Simulation summary

[TASK] N on O's site near the interface of amorphous HfO2 on amorphous In3GaZn2O8, 6.4 Å into the amorphous In3GaZn2O8 from interface 1, at a site bonded to 1 Ga + 2 In + 1 Zn (remark: one site in one model; the glass itself may hold the carrier; includes a wider rearrangement of the stack; not converged with the cell's size; its depth differs with its charge; the same calculation in HSE06 missed its lab check): ε(+5/+4) − E_VBM, a-In₃GaZn₂O₈ = 0.29 eV, ε(+4/+2) − E_VBM, a-In₃GaZn₂O₈ = 0.32 eV
[TASK] extra O atom at an interstitial site near the amorphous Al₂O₃/amorphous In₃GaZn₂O₈ interface, within amorphous Al₂O₃, 1.3 Å off interface 1, attached to 2 O in charge state q = +2, to 3 Al in charge state q = -2 (remark: one site in one model; a metastable level in HSE06; the glass itself may hold the carrier; includes a wider rearrangement of the stack; the defect moves or rebonds away from this site; not converged with the cell's size; its depth differs with its charge; the same calculation in HSE06 missed its lab check): ε(0/-1) − E_VBM, a-In₃GaZn₂O₈ = 0.50 eV